Relaxed structures from a DFT study of Zn on In's site next to interstitial F in In2O3 (Ia-3)

They can include metastable forms and reference structures, such as a clean host or a free molecule. Learned potentials proposed many of the starting structures, and made any amorphous part.

A periodic cell (FIn63O96Zn, charge -2), relaxed in r2SCAN:
161
Lattice="-10.1569 0 10.1569 -10.1569 0 -10.1569 0 -10.1569 -10.1569" pbc="T T T"
O -8.978 -9.064 -16.793
O -11.735 -8.951 -16.345
In -10.169 -7.626 -15.575
In -7.618 -9.822 -15.231
O -13.662 -8.959 -14.113
O -9.046 -8.586 -14.032
O -11.281 -6.648 -14.03
O -6.277 -9.045 -13.651
In -9.829 -10.153 -12.701
In -12.71 -7.604 -12.682
In -7.618 -7.617 -12.694
In -10.512 -5.068 -12.687
O -11.362 -9.029 -11.723
O -8.96 -6.187 -11.731
O -6.192 -6.646 -11.355
O -11.264 -3.49 -11.371
O -8.596 -8.948 -11.273
O -14.126 -8.585 -11.342
O -3.957 -8.585 -11.349
O -11.732 -6.258 -11.263
In -10.164 -7.603 -10.499
In -7.612 -5.423 -10.156
In -12.698 -9.803 -10.149
In -2.53 -9.834 -10.145
In -12.657 -4.677 -10.101
In -15.241 -7.626 -9.779
In -5.076 -7.619 -9.812
In -10.178 -2.532 -9.777
O -8.548 -3.879 -9.052
O -16.814 -9.018 -9.035
O -6.656 -8.922 -9.044
O -11.274 -8.58 -8.956
O -1.109 -8.562 -8.954
O -9.034 -6.652 -8.963
O -3.507 -6.27 -9.042
O -13.663 -6.249 -9.043
O -11.698 -1.174 -9.045
O -13.9 -3.375 -8.946
O -14.031 -9.047 -8.575
O -3.878 -9.024 -8.587
O -6.269 -6.19 -8.588
O -11.284 -3.959 -8.579
O -8.94 -1.118 -8.571
O -16.397 -6.369 -8.477
In -14.883 -4.987 -7.676
In -5.401 -10.155 -7.599
In -17.793 -7.659 -7.599
In -12.707 -7.597 -7.612
In -7.615 -7.615 -7.618
In -2.536 -7.618 -7.62
In -9.809 -5.071 -7.623
In -4.728 -5.08 -7.624
Zn -12.671 -2.516 -7.612
In -7.608 -2.549 -7.627
In -10.53 -0.036 -7.613
O -6.267 -3.973 -6.67
O -8.96 -9.038 -6.646
O -11.343 -6.206 -6.644
O -1.209 -6.189 -6.643
O -16.435 -3.984 -6.552
O -14.044 -1.103 -6.631
O -6.198 -8.583 -6.267
O -14.117 -6.653 -6.274
O -3.967 -6.65 -6.273
O -9.024 -3.507 -6.285
O -11.299 -1.584 -6.291
O -11.726 -8.967 -6.197
O -16.353 -8.625 -6.25
O -18.767 -6.288 -6.174
O -8.582 -6.277 -6.198
O -13.662 -3.872 -6.207
O -3.504 -3.884 -6.198
O -6.647 -1.208 -6.197
In -10.161 -7.616 -5.419
In -15.203 -2.547 -5.437
In -5.073 -2.54 -5.44
In -7.615 -9.828 -5.084
In -12.717 -5.399 -5.105
In -2.544 -5.424 -5.075
In -17.78 -4.736 -5.069
In -7.618 -4.729 -5.09
In -12.714 -0.369 -5.112
In -10.192 -2.544 -4.773
In -15.231 -7.616 -4.742
In -5.08 -7.623 -4.727
O -13.668 -8.966 -3.956
O -16.81 -6.283 -3.959
O -6.655 -6.281 -3.964
O -11.741 -3.885 -3.951
O -1.58 -3.878 -3.966
O -8.611 -1.192 -3.983
O -9.037 -8.588 -3.881
O -11.282 -6.645 -3.885
O -16.346 -3.496 -3.853
O -6.199 -3.498 -3.942
O -14.128 -1.572 -3.858
O -3.96 -1.573 -3.891
O -8.99 -3.958 -3.551
O -6.28 -9.041 -3.499
O -14.043 -6.197 -3.502
O -3.891 -6.188 -3.508
O -19.124 -3.962 -3.507
O -11.366 -1.11 -3.511
In -5.443 -5.062 -2.552
In -7.638 -2.52 -2.583
In -12.696 -7.616 -2.538
In -7.619 -7.607 -2.521
In -15.579 -5.074 -2.546
In -10.495 -5.078 -2.543
In -17.774 -2.541 -2.535
In -12.696 -2.536 -2.542
In -2.557 -2.542 -2.525
In -14.887 0 -2.538
In -4.738 -0.013 -2.522
O -11.349 -9.033 -1.569
O -8.962 -6.195 -1.562
O -14.036 -3.962 -1.567
O -3.907 -3.964 -1.555
O -16.43 -1.116 -1.568
O -6.28 -1.134 -1.565
O -6.753 -3.91 -1.304
O -6.19 -6.644 -1.167
O -11.277 -3.502 -1.198
O -19.199 -1.58 -1.189
O -9.06 -1.546 -1.208
O -8.585 -8.965 -1.113
O -11.729 -6.269 -1.117
O -16.799 -3.884 -1.115
O -13.66 -1.194 -1.104
O -3.515 -1.191 -1.127
In -10.146 -7.604 -0.337
In -5.087 -2.586 -0.276
In -15.233 -2.542 -0.35
In -7.556 -5.386 0.05
In -12.695 -4.731 -0.001
In -17.782 -0.365 0.003
In -7.614 -0.328 -0.002
In -10.168 -2.526 0.339
F -6.137 -4.005 1.061
O -8.692 -3.885 1.097
O -11.73 -1.189 1.12
O -9.023 -6.642 1.205
O -14.123 -3.505 1.195
O -16.334 -1.591 1.197
O -6.182 -1.458 1.19
O -11.389 -3.966 1.58
O -8.951 -1.123 1.567
In -9.825 -5.078 2.541
In -7.55 -2.602 2.477
In -12.697 -2.539 2.538
In -15.584 -0.011 2.537
In -10.489 -0.003 2.539
O -14.033 -1.117 3.503
O -9.039 -3.51 3.869
O -11.274 -1.571 3.881
O -6.664 -1.214 3.954
In -12.694 -0.344 5.084
In -10.153 -2.543 5.415
O -8.592 -1.198 6.203
O -11.353 -1.12 6.649
In -9.814 -0.002 7.626
